According to LAK on r2SCAN geometries, bulk GaAs (F-43m) in which 3.12% of the gallium sites are occupied by manganese (impurity density 6.9×10²⁰ cm⁻³) (without spin-orbit coupling, r2SCAN cell size and shape kept as before doping, periodically spaced neutral dopants, local point group -43m) (remark: the same calculation in HSE06 missed its lab check; the mass is rough, as the band is strongly mixed) has a free-hole optical mass m_opt of 0.475 m₀ and an ωp (unscreened) of 1.41 eV.